Formula	Symmetry	System	Method	Result
ordered SrCuGe$_{0.5}$Si$_{0.5}$	P4mm, tetragonal	-	PET-OMat-S (machine-learned potential)	bulk modulus 45 GPa
Ga$_{3}$BP$_{4}$	R3m, rhombohedral	-	PET-OMat-S (machine-learned potential)	bulk modulus 87 GPa
Al5NP3Sb	Cm	-	DFT (r2SCAN)	volume 19.4 Å³/atom
SiC	Cmmm	at 3 GPa	GFN1-xTB (tight binding)	lowest optical phonon at the zone centre (negative if imaginary) 236.5 cm⁻¹